Simulation summary

a Ga dangling bond (backed by two As and one O) near the interface of Al2O3 on cation-terminated In0.5Ga0.5As(001), 0.5 Å into the In0.5Ga0.5As from interface 1, the upper cation-terminated (001) face of In0.5Ga0.5As against Al2O3, total charge +1, reaction: Ga-H → bare Ga + H in a nearby bond
functional: r2SCAN meta-GGA
remark: one path at one site in one model; the bonds that change differ from those named; not checked against measurements
energy of the final state relative to the neutral passivated site alone and a hole at the valence edge of In0.5Ga0.5As: 0.73 eV